DFT results

| Formula | Symmetry | Functional | Bulk modulus B_0 [GPa] |
|---|---|---|---|
| RuCu2Al7 | P4/mnc | r2SCAN | 124 |